Simulation summary

* rhombohedral barium carbodiimide (BaCN2) (No. 166): HSEsol calculated band gap Eg 4.0 eV
* rhombohedral SrGa2P2 (No. 166): r2SCAN+rVV10 calculated band gap Eg 0.2 eV
* cubic Sc3As5O12 (No. 217): HSE calculated band gap Eg 4.3 eV
* triclinic Cu2Ti5O11 (No. 2): HSE calculated band gap Eg 2.3 eV
* BiV2Te3I (P3m1): HSE calculated band gap Eg 1.7 eV
* rhombohedral B2SeS (No. 160): HSE calculated band gap Eg 2.8 eV
* SrCu2Te2 (Pnma): r2SCAN+rVV10 calculated band gap Eg 1.0 eV
* cubic K2Sn2O3: evGW0 calculated band gap Eg 2.8 eV